Simulation summary

MoRh₆In [P4/mmm]
functional: r²SCAN
optical absorption per unit volume of a small spherical particle in water between 400 and 700 nm: 6.9 μm²/μm³
optical absorption per unit volume of a small spherical particle in water between 700 and 1350 nm: 2.4 μm²/μm³